Calculated properties

## amorphous-phase InGaZnO4, O atom (bonded to 1 In, 1 Ga and 2 Zn; 3.24 Å from the defect) at interstitial H (charge -1; as H on metal; nearest metals Zn at 1.6 Å, In at 1.9 Å, Zn at 2.6 Å, Ga at 3.0 Å and In at 3.3 Å)
LAK on r²SCAN geometries results
remark: such values missed their lab check; a learned potential made the glass; usually not the lowest form at this charge
NQCC C_Q for ¹⁷O: -3.47 MHz

## amorphous mixed oxide of indium, gallium and zinc in the atomic proportions 2:2:1, O atom (bonded to 1 In, 1 Ga and 1 Zn; to 2 In, 1 Ga and 1 Zn without the defect; 3.03 Å from the defect) at interstitial H (charge -1; as a hydroxyl; nearest metals Zn at 2.3 Å, Zn at 2.4 Å, Ga at 2.7 Å, Zn at 2.7 Å and Ga at 2.7 Å)
HSE06 on r²SCAN geometries results
remark: such values missed their lab check; a learned potential made the glass; the structure isn't a minimum in HSE06; metals trap two of the electrons, and in HSE06 such forms are almost never as stable as charge +1
NQCC C_Q for ¹⁷O: 4.46 MHz